Benchmark for hcp Ru

### Density
| source | value | notes |
|---|---|---|
| r²SCAN | 12.39 g/cm³ | calculated |
| derived from the RPA on the volume (on r²SCAN's orbitals) | 12.31 g/cm³ | calculated |
| LDA | 12.79 g/cm³ | calculated |
| PBE | 12.2 g/cm³ | calculated |
| PBEsol | 12.61 g/cm³ | calculated |
| measured | 12.41 g/cm³ | hcp, 298 K, uncertain |